Simulation summary

GGA-PBEsol predicts that Pd4AuCuSn4 (space group Pm) (under uniaxial strain of +1.2% in the [010] direction) has a cell volume per atom of 18.6 Å³/atom.
rev-vdW-DF2 predicts that TiVPtSe6 (space group Cm) has a net magnetization of 0.11 μB/atom.